At the DFT (PBEsol) level, wurtzite-type AlN with lanthanum substituted on 16.7% of the cation sites (film orientation (0001), +3% biaxial strain, Al$_{40}$La$_{8}$N$_{48}$ simulation cell, one quasi-random structure) (remark: not checked against measurements) shows a longitudinal sound speed along c at open circuit of 8.10 km/s.